Calculated properties

| formula | space group | method | reflection dip wavelength λ_dip [nm] | reflectance R(λ_dip) [%] |
|---|---|---|---|---|
| PdRhGe | F-43m | r2SCAN | 410 | 40 |
| Zn4ScY | Immm | r2SCAN | 450 | 36 |
| GaNbHfC | P-3m1 | r2SCAN | 520 | 48 |
| ZrMg2 | Cmcm | r2SCAN | 550 | 62 |
| Rh6TaZr5 | C2/m | r2SCAN | 410 | 45 |
| Tm5S7 | C2/m | r2SCAN | 580 | 14 |
| Al2Tc2LaB | P4/mmm | r2SCAN | 490 | 33 |
| Tl2PtI5 | Fmmm | r2SCAN+rVV10 | 500 | 18 |
| PtPd2Fe2 | Immm | r2SCAN | 690 | 57 |
| Ag6BaAs2 | P4/mmm | r2SCAN | 420 | 41 |
| Ca9Sb3N2 | P-3m1 | r2SCAN+rVV10 | 600 | 16 |
| SnAuMg3 | Pmma | r2SCAN | 740 | 67 |
| NiMnTe | F-43m | r2SCAN | 400 | 42 |
| PbLi3 | Fm-3m | r2SCAN | 570 | 4 |
| Zn4PtRhLa2 | Amm2 | r2SCAN | 630 | 49 |
| BiSn4In4 | I4/mmm | r2SCAN | 740 | 83 |